DFT results

interstitial O at the asymmetric 35.4° grain boundary (1 -4 1)/(-11 -4 5) (Σ27) in fcc Ir, site ranked 64 of 123 from the most stable by a learned potential, 1.06 solute atoms per nm² / PBEsol + Landauer transport (remark: the same calculation in r2SCAN missed its lab check on pure metals' clean boundaries) / Δγ$_{GB}$ (specific resistance change from the clean GB) 0.124 fΩ m² / RA product 0.734 fΩ m² / mean probability of electron backscattering into the (1 $\bar{4}$ 1) grain for incidence from that grain 60.4 % / mean probability of electron backscattering into the ($\bar{1}$1 $\bar{4}$ 5) grain for incidence from that grain 59.8 % / Landauer conductance per unit cross-sectional area 0.8183 ×10¹⁵ S/m²